Computed values

MnAs₂ [Pnnm, no. 58], (210) face by r2SCAN → work function 5.1 eV
MoSn16Ge15Si31As [P1] by r2SCAN → largest atom-resolved magnetic moment 1.83 μ_B, energy advantage of parallel spin alignment over the best alternative arrangement -2 meV per magnetic atom
SnZn₂S₄ [I4̄, no. 82], Cu-for-Zn substitution (Cu_{Zn}) by the study of a defect (r2SCAN, against HSE06's band edges, with one trapped carrier's self-interaction removed) → energy of formation of the defect with the Fermi energy at the gap centre, in the growth limit that favours it 0.43 eV
ZnCrB₂O₆ [R3̄, no. 148] by r2SCAN+rVV10 → modulus of elasticity in shear 84 GPa, E-modulus 220 GPa
L12 SnPt₃, (211) face by r2SCAN → work function 5.0 eV
NiMg₄Cu₄O₉ [C2/m, no. 12] by HSE06 → computed minimum direct band gap 3.29 eV, theoretical density 5.30 g/cm3, energy relative to the most stable decomposition products 32 meV/atom
ordered GeSe₀.₅S₀.₅ [P2₁/m, no. 11] by the study of doping limits (r2SCAN+rVV10, against HSE06's band edges) → n-type pinning energy below the CBM 0.62 eV
Mo₂LiO₆ [P4₂/mnm, no. 136] by r2SCAN → mean atomic volume 11 Å³/atom
Sn₂PbO₆ [P4₂/mnm, no. 136] by r2SCAN → net spin moment 0.0 μB/atom
zinc-blende beryllium sulfide by the study of doping limits (r2SCAN, against HSE06's band edges) → n-type pinning energy below the CBM 0.08 eV
Nb₂Zr₄Sc₄KC₉F₂ [R3̄m, no. 166] by r2SCAN+rVV10 → modulus of elasticity in shear 103 GPa, E-modulus 257 GPa
SnMnRu₂ [Cmcm, no. 63] by r2SCAN → theoretical density 10.39 g/cm3, energy relative to the most stable decomposition products 51 meV/atom, cohesion energy 4.94 eV atom⁻¹, N(EF) 0.61 per eV per atom
AlGa₂Sc [P3̄m1, no. 164], (202̄1) face by r2SCAN → work function 4.3 eV
InCuTlLiS₄ [I4̄, no. 82] by an optimally tuned hybrid with spin-orbit coupling → computed band gap Eg 1.4 eV
Ti₂SrO₅ [Pbam, no. 55] by r2SCAN → incompressibility 144 GPa
Ga₂Mg₂₁Ca₁₁Li₂O₃₆ [P3m1, no. 156] by PBE0 → theoretical density 3.65 g/cm3, energy relative to the most stable decomposition products 105 meV/atom
Zr₈Hf₇BiO₃₂ [Cmm2, no. 35], no spin by r2SCAN → mean atomic volume 11 Å³/atom
nickel digermanide [Cmce, no. 64] by r2SCAN → mean atomic volume 15 Å³/atom
high-temperature Ru₂Ge₃ by r2SCAN → theoretical density 9.14 g/cm3, energy relative to the most stable decomposition products 6 meV/atom, cohesion energy 5.17 eV atom⁻¹; vs experiment: Ru2Ge3 (orthorhombic Ru2Ge3 type, Pbcn): density = 9.23 g/cm³ (X-ray density)
Cu₂CaO₂ [I4₁/amd, no. 141] by r2SCAN → formation energy -1.5 eV atom⁻¹
Ni₄NdLa₃ [P3m1, no. 156] by r2SCAN → theoretical density 6.42 g/cm3, energy relative to the most stable decomposition products 26 meV/atom, N(EF) 1.09 per eV per atom
TaRhO₄ [I4₁md, no. 109] by HSE06 → mean atomic volume 11 Å³/atom
Ga₂ScLuSrOS₆ [P312, no. 149] by r2SCAN+rVV10 → theoretical density 3.97 g/cm3, energy relative to the most stable decomposition products 191 meV/atom, cohesion energy 4.99 eV atom⁻¹
ZrSeS [F4̄3m, no. 216] by r2SCAN+rVV10 → computed band gap Eg 0.4 eV; vs experiment: ZrSeS (P-3m1): band gap = 1.46 eV (single crystal, n-type, approximate)